Calculated properties

We ran DFT-PBEsol on a neutral vacancy on the Ti sublattice (7-fold site) in tetragonal Ti2Ni2Sn [P42/mnm] (pure-element reservoirs, 40-atom supercell) and found that its formation energy is 3.18 eV. When a neutral Al-on-P antisite defect (site 2 of 3) in orthorhombic ordered In0.5Al0.5BP2 [Pmm2] (pure-element reservoirs, 32-atom supercell) is calculated with DFT-r2SCAN, the formation energy is 1.33 eV. We ran DFT-HSE06 on a neutral vacancy on the Ta sublattice (14-fold site) in tetragonal TiTa [P4/mmm] (titanium-rich, 32 atoms/cell) (remark: doubtful: it includes the strain energy of another functional's geometry) and found that its formation energy is 1.67 eV. We ran DFT (LDA) on a neutral Ge interstitial in La6GeAs3S2 [P-1] (36-atom cell, from the pure elements) (remark: doubtful: it includes the strain energy of another functional's geometry) and found that its formation energy is 0.95 eV. When a neutral Al-on-Zn antisite (12-fold site) in Au2Zn2Al [P2/c] (30-atom cell, from the pure elements) is calculated with PBEsol+D3(BJ) (remark: doubtful: it includes the strain energy of another functional's geometry), the formation energy is -0.50 eV. We ran N12 on a neutral vacancy on the Zn sublattice (site 2 of 3) in monoclinic CdHg2Zn3Te6 [Cm] (pure-element reservoirs, 36-atom supercell) (remark: doubtful: it includes the strain energy of another functional's geometry) and found that its formation energy is 2.13 eV. We ran DFT-r2SCAN on a neutral vacancy on the Ta sublattice (site 1 of 2) in a sheet of Ta2W2MoS10 (pure-element reservoirs, 30-atom supercell) and found that its formation energy is 6.55 eV. When a neutral Li-on-Rh antisite defect in cubic LiRhGa2 [Fm-3m] (pure-element reservoirs, 64-atom supercell) is calculated with DFT (LDA) (remark: doubtful: it includes the strain energy of another functional's geometry), the formation energy is 1.28 eV. When a neutral Pd-on-Si antisite defect (site 3 of 4) in monoclinic Hf2PdNiSi4 [Pm] (pure-element reservoirs, 32-atom supercell) is calculated with DFT-HSE06 (remark: doubtful: it includes the strain energy of another functional's geometry), the formation energy is 0.16 eV. When a neutral vacancy on the In sublattice (site 3 of 4) in monoclinic In4Al3P5Sb2 [Cm] (pure-element reservoirs, 42-atom supercell) is calculated with AM05 (remark: doubtful: it includes the strain energy of another functional's geometry), the formation energy is 2.20 eV. When a neutral vacancy on the Ge sublattice in orthorhombic Ti3TaGe2Si6 [C222] (pure-element reservoirs, 24-atom supercell) is calculated with vdW-DF-cx (remark: doubtful: it includes the strain energy of another functional's geometry), the formation energy is 2.26 eV. When a neutral vacancy on the P sublattice (site 3 of 4) in monoclinic In2AlP2As [Cm] (pure-element reservoirs, 36-atom supercell) is calculated with DFT-PBEsol (remark: doubtful), the formation energy is 2.44 eV. We ran DFT-r2SCAN on neutral F at an interstitial site in trigonal ordered WVS2.5Se1.5 [P3m1] (pure-element reservoirs, 36-atom supercell) (remark: doubtful: it includes the strain energy of another functional's geometry) and found that its formation energy is -1.49 eV. We ran DFT-PBEsol on a neutral Ga-on-P antisite (next to 4 Ga) in InGa2P3 [Pmn21] (24-atom cell, from the pure elements) (remark: doubtful) and found that its formation energy is 2.27 eV. When a neutral Te-on-Se antisite defect in rhombohedral ordered Sn0.5Ge0.5Se0.5Te0.5 [R3m] (pure-element reservoirs, 28-atom supercell) is calculated with MACE-MPA-0 (machine-learned potential), the formation energy is 0.33 eV. When a neutral Ir-on-Al antisite defect in tetragonal ordered Ir3In0.5Al0.5 [P4/mmm] (pure-element reservoirs, 32-atom supercell) is calculated with DFT-r2SCAN, the formation energy is 0.75 eV.